* neptunium(III) iodide (NpI3) [Cmcm, orthorhombic], (001) surface plane, I-terminated, with NpI, I and I beneath: r2SCAN+rVV10 vertical relaxation of surface iodine (negative towards the centre of the slab) 0.07 Å
* SbScTe3 [Pnma, orthorhombic], (101) surface plane, Sb-terminated, with a half-occupied layer of Te and Te beneath: r2SCAN+rVV10 calculated Eg,surf 0.23 eV
* Be2N3P [Cmc21, orthorhombic], (010) surface plane, Be2N3P-terminated, with Be2N3P beneath, from the bulk band edges: HSE06 electron affinity χ 1.06 eV
* Nb0.75Y0.25B2 [P6/mmm, hexagonal], random substitutional alloy: r2SCAN E_mix -18.5 meV per atom, Ω (regular solution model) -0.296 eV per shared site, density ρ 6.41 g/cm³, unit-cell volume increase over the Vegard value -1.1 %
* ilmenite magnesium metastannate, H_i, growth conditions most conducive to defect formation: r2SCAN with HSE06 band edges (remark: further charges may be stable) formation energy for EF in the middle of the band gap 0.26 eV
* orthorhombic ZnGeN2 [Pna21], Zn migration by the vacancy mechanism, charge: 2, path: the easiest: HSE06 on a learned potential's paths diffusion energy barrier 1.25 eV
* pyroxene-type BiGaO3, (100) surface plane, terminated by a half-occupied layer of O, with O and BiGa beneath: r2SCAN specific surface energy 0.71 J m-2
* CeCuPb [P63/mmc, hexagonal], (10-10) surface plane, terminated by a half-occupied layer of Ce, with CuPb beneath: r2SCAN vertical relaxation of surface cerium (negative towards the centre of the slab) -0.30 Å